DFT results

Crystal & Space group & Method & Result \\
\hline
tetragonal Sc$_5$Mg$_2$Ir$_2$In & P4/mbm & r2SCAN meta-GGA & CIE L* 75; a* (CIELAB colour) 0.00; CIELAB b* 3; C* (CIELAB color) 3 \\
Ba3Ag2In9 & Immm & r2SCAN meta-GGA & ρ × λ (worst axis) 49.3 ×10⁻¹⁶ Ω m² \\